Within MACE-MPA-0 (machine-learned potential), monoclinic Al3Ga2ScN6 [Cm] is found to have a formation energy per atom of -1.2 eV per atom.